Computed values

DD-RSH-CAM predicts that the point defect Sc_Ge in rutile GeO2 (P42/mnm, #136) (remark: a further charge may be stable; this method missed its lab check) has a highest stable charge q of 1 e and a lowest stable net charge of -1 e.
DD-RSH-CAM predicts that the point defect Ag_i in cubic La2O3 (remark: a further charge may be stable; a lower state may be missing; the carriers may be the host's own; this method missed its lab check) has a highest stable charge q of 3 e and a lowest stable net charge of -1 e.
DD-RSH-CAM gives the point defect Br_Se in B1 PbSe (remark: a further charge may be stable; this method missed its lab check) a highest stable charge q of 1 e and a lowest stable net charge of 0.00 e.
r2SCAN+rVV10 with HSE06 band edges gives the point defect Y_Ge in triclinic Ge4Se3S (P-1, #2) (at the 2i position of the ordered alloy, a site surrounded by 1 S and 2 Se atoms at 2.53 Å on average) (remark: a further charge may be stable; this method missed its lab check) a highest stable charge q of 1 e and a lowest stable net charge of 0.00 e.
DD-RSH-CAM gives the point defect Si_Mg in Al2MgO4 spinel (Fd-3m, #227) (remark: a further charge may be stable) a highest stable charge q of 2 e and a lowest stable net charge of 0.00 e.
DD-RSH-CAM predicts that Cl on Se's site in rhombohedral Bi2Se3 (R-3m) (on the 6c site with 3 Bi neighbours at a mean 2.85 Å) (remark: a further charge may be stable; this method missed its lab check) has a highest stable charge q of 1 e and a lowest stable net charge of 0.00 e.
r2SCAN with HSE06 band edges predicts that K on In's site in InAlP2 (P-4m2) (remark: a further charge may be stable) has a highest stable charge q of 1 e and a lowest stable net charge of -2 e.
DD-RSH-CAM predicts that the point defect Ba_Cd in greenockite (CdS) (remark: a further charge may be stable) has a highest stable charge q of 1 e and a lowest stable net charge of 0.00 e.